Simulation summary

Task: estimate the HSE06 ΔSCF on r²SCAN geometries result for the Sr(Hf)–N(O) complex in monoclinic HfO2 (charge +3, on the O site with 3 Hf at 2.04 to 2.14 Å, atom: Sr with 8 O at 2.18 to 3.05 Å and 1 N at 2.71 Å, part of the defect) (remark: such values missed their lab check, which had only other elements).
Answer: Sr 3d core-level shift with respect to Sr_Hf in the -2 charge state 3.28 eV

Q: What does ωB97M-V/C-PCM//B3LYP-D4 give for the aqueous cleavage of the Ge-H bond of GeH(SiH3)2-H (a cluster model of SiGe) by F⁻ with NH4⁺ (3 further explicit waters, etchant at 1 mol/L, its parts already together, direct path with no adduct) (remark: this method missed its lab check)?
A: The Gibbs free energy of association of the separated reactants into the reactant complex at 25 °C is 45.1 kJ/mol, the Gibbs energy of the transition state relative to the separated reactants (Ge-F forms, Ge-N forms, Ge-H breaks and H transfer, 25 °C) is 150.7 kJ/mol and the relative Gibbs energy of the post-reaction complex (25 °C, separated reactants as zero) is 51.3 kJ/mol.

Task: estimate the r²SCAN result for an In atom (neighbours O at 2.12, 2.12, 2.16, 2.19, 2.33 and 2.46 Å; nearest metal Zn at 3.23 Å; 3.67 Å from the defect) at interstitial H (charge +1; as a hydroxyl; nearest metals Ga at 2.3 Å, In at 2.5 Å, Ga at 2.8 Å, In at 2.9 Å and Zn at 3.0 Å) in amorphous mixed oxide of indium, gallium and zinc in the atomic proportions 5:1:3 (remark: such values missed their lab check, which had only other elements; a learned potential made the glass; includes a lasting rearrangement of the glass).
Answer: QCC C_Q for In-115 219 MHz and asymmetry parameter η of the electric field gradient tensor 0.74

Task: estimate the DD-PBE0 on HSE06 geometries result for F on O's site next to Ti on Zr's site in monoclinic ZrO2 [P21/c] (charge 0, spin 1/2, on the O site with 3 Zr at a mean 2.09 Å, about C1 symmetry, nucleus: O with 1 Ti at 2.08 Å and 3 Zr at 2.14 to 2.24 Å, 2.08 Å from the atom with the most spin).
Answer: ¹⁷O isotropic hyperfine coupling constant 1.82 MHz, axial component of the ¹⁷O hyperfine tensor, (A∥ − A_iso)/2 -3.19 MHz and spin density integrated over the atom's Voronoi cell 0.020 electrons

Q: What does r²SCAN give for an O atom (bonded to 3 In and 1 Zn; 2.82 Å from the defect) at an O vacancy (charge +2; the missing O was bonded to 1 In, 2 Ga and 1 Zn; nearest metals Zn at 2.2 Å, Ga at 2.3 Å, Ga at 2.4 Å, In at 2.5 Å and Zn at 3.4 Å) in amorphous In-Ga-Zn oxide (In:Ga:Zn = 3:1:2) (remark: not checked against measurements; a learned potential made the glass; without the cell's charged background, about 0.2 eV higher per unit of positive charge; with the core hole its sign may differ)?
A: The initial-state oxygen 1s core-electron binding energy minus its mean value in the film without defects is 0.40 eV and the change in the atom's initial-state O 1s binding energy on introducing the defect is 0.18 eV.

Q: What does PBE0-D3(BJ)/SMD//B3LYP-D4 with no outer waters give for the aqueous conversion of [Ce(C5H7O2)2(H2O)4]⁺ (square antiprismatic, doublet, ligand bound by 4 carbonyl O) to [Ce(C5H7O2)2(H2O)3]⁺ (capped octahedral, doublet, ligand bound by 4 carbonyl O) (balanced by liquid water; ligand, in any protonation state: acetylacetonate) (remark: not checked against measurements)?
A: The standard Gibbs energy change (ΔG°, 25 °C) is 0.4 kJ/mol.

Task: estimate the HSE06 result for an O vacancy holding one H (charge 0; as H on metal; the missing O was bonded to 3 Ga; nearest metals Ga at 1.6 Å, Ga at 2.2 Å, Ga at 2.6 Å, Ga at 2.8 Å and Ga at 3.1 Å) in non-crystalline In-Ga oxide of metal composition In:Ga = 1:2 (remark: not checked against measurements; a learned potential made the glass; a separate and much higher structure than the next lower charge's).
Answer: Eq − ½(E_(q−1) + E_(q+1)) (> 0: charge state q never stable) 1.79 eV

Task: estimate the r²SCAN result for a Ga atom (bonded to 4 O; 3.95 Å from the defect) at interstitial H (charge -1; as H on metal; nearest metals Zn at 1.6 Å, Ga at 1.7 Å, Ga at 3.2 Å, Ga at 3.5 Å and Zn at 3.6 Å) in amorphous mixed oxide of indium, gallium and zinc in the atomic proportions 2:3:1 (remark: such values missed their lab check; a learned potential made the glass; usually not the lowest form at this charge).
Answer: NQCC C_Q for Ga-71 17.7 MHz and asymmetry parameter η of the electric field gradient tensor 0.81

Q: What does HSE06 on r²SCAN geometries give for an O atom (bonded to 3 In and 1 Ga; to 2 In and 1 Ga without the defect; 3.07 Å from the defect) at an O vacancy (charge 0; the missing O was bonded to 4 In; nearest metals In at 1.8 Å, In at 2.0 Å, In at 2.4 Å, In at 2.7 Å and In at 3.6 Å) in amorphous mixed oxide of indium, gallium and zinc in the atomic proportions 4:1:1 (remark: such values missed their lab check; a learned potential made the glass; it may ionize in a larger cell)?
A: The nuclear quadrupole coupling constant C_Q of ¹⁷O is 4.24 MHz.

Q: What does r²SCAN give for near-interfacial H_i defect in an a-Y2O3/a-SiO2 stack (d = 3.9 Å from interface 1 into a-SiO2, bonding: 1 O (q = +1), 1 Si (q = -1)) (remark: one site in one model; shallow levels aren't counted; its depth differs with its charge)?
A: The stable charge state q at EF = EV (amorphous Y2O3) is 1 e and the equilibrium defect charge in the n-type limit, EF = EC of amorphous Y2O3 is -1 e.

Task: estimate the r²SCAN result for an added oxygen atom in amorphous Ta39Al14N47 (in one cell, at the highest saddle of the easiest endless path, with nearby atoms Ta 2.01, Ta 2.04, Al 2.19 Å away) (remark: a learned potential made the glass; no mode is imaginary here, as the unstable one also moves the host).
Answer: vibrational frequency ν_min of O (lowest of 3 modes, fixed host) 168 cm^-1, median of the three oxygen vibration frequencies in the frozen-host approximation 322 cm^-1 and vibration frequency of the stiffest of the three oxygen modes in a static host 678 cm^-1

Task: estimate the transition-state theory on PBEsol result for a single Cu adatom on two layers of pseudomorphic Mo on Ru(0001) (remark: not checked against measurements; the search for paths was incomplete; a lower route may have been missed; the adatom is partly embedded, or the surface buckles under it; probably depends on the cell's size; the added element's arrangement is assumed; the prefactor is assumed, and may be tenfold off).
Answer: k_hop per path along the easiest direction (T = 25 °C) 29000 s⁻¹, k_hop per path along the easiest direction (T = 100 °C) 1.7e+06 s⁻¹, k_hop per path along the easiest direction (T = 250 °C) 1.9e+08 s⁻¹ and k_hop per path along the easiest direction (T = 400 °C) 2.9e+09 s⁻¹